Sr5Pt2Zn5 in C2/m; r2SCAN; reflectance (λ = 450 nm) 44 %; reflectance (λ = 550 nm) 56 %; reflectance (λ = 633 nm) 62 %; reflectance (λ = 650 nm) 63 %
MnCrS4 in C2/m; r²SCAN+rVV10; μ_0M 0.57 T; spin polarization at the Fermi level 74 %
Ac3MoO6Cl3 in P63/m; r2SCAN; abs(C_Q) for Cl 5.82 MHz; highest ν_NQR(Cl) 3.01 MHz
MgNi6Sn6 in P6/mmm, #191; r2SCAN (remark: metallic, and in good metals electrons carry most of the heat); ratio of bulk to shear moduli (K/G) 2.64; longitudinal sound velocity v_L 4.64 km/s; transverse wave speed c_T 2.33 km/s; v_m 2.61 km/s; Debye temperature T_D 307 K; minimum lattice thermal conductivity 0.81 W/mK
Y5NiRu4 in P4/mmm, #123; r2SCAN; EFG V_zz (Ni) -1.16 ×10²¹ V/m²; asymmetry parameter of the electric field gradient at Ni 0.00; abs(C_Q) for Ni 4.56 MHz; highest ν_NQR(Ni) 2.28 MHz
PbFeO4 in P2/c, #13; r²SCAN+U; bulk modulus B 150 GPa
YAgBi2S5 in Cmc21; r²SCAN + spin-orbit coupling; spin splitting of the valence band 0.00 meV; magnitude of the conduction-band spin splitting 8 meV; coefficient α of the linear-in-k spin splitting in the conduction band 0.26 eV Å
TiCu2Zn3 in P63/mmc; r2SCAN; Re ε_r at 633 nm wavelength -2.7; ε″(633 nm) 14
ScCr6Ge6 in Amm2, #38; r2SCAN; Bader volume averaged over Sc sites 11.5 Å3; Bader volume averaged over Cr sites 11.9 Å3; Bader volume averaged over Ge sites 19.2 Å3
HfCrC in P-62m, #189; r2SCAN; absolute local spin moment on Cr including SOC 1.54 Bohr magnetons; net spin moment with SOC 1.51 μB per formula unit
C17H15NO3 in P-1, #2; r²SCAN+rVV10 shifted to the HSE06 gap; RI (long-wavelength limit) 1.84; high-frequency dielectric constant ε_∞ 3.40; refractive index n (λ = 589 nm) 1.93; optical birefringence (λ → ∞) 0.296; refractive-index anisotropy at 589 nm 0.363; V_d 12
VS2Br2 in P-1; r²SCAN+rVV10; hole density-of-states effective mass 5.8 m_0; effective valence band density of states (300 K) 3.5e+20 per cm³; energy separation to the next valence band of the same spin 0.22 eV
PdAg2Bi in F-43m; r2SCAN; ΔH_f 0.0 eV per atom
Ag5(PO4)Te in P4/nmm, #129; r²SCAN shifted to the HSE06 gap; ordinary index n_o at 589 nm (E ⊥ c) 2.83; refractive index n in the crystallographic c direction at λ = 589 nm 2.65
CaFe2I8 in C2/m; r²SCAN+U+rVV10; ΔH_f -0.7 eV per atom
Y4Mg3Co2 in P2/m, #10; r2SCAN (remark: metallic, and in good metals electrons carry most of the heat); ratio of bulk to shear moduli (K/G) 1.90; longitudinal sound velocity v_L 4.39 km/s; transverse wave speed c_T 2.44 km/s; v_m 2.72 km/s; Debye temperature T_D 280 K; minimum lattice thermal conductivity 0.62 W/mK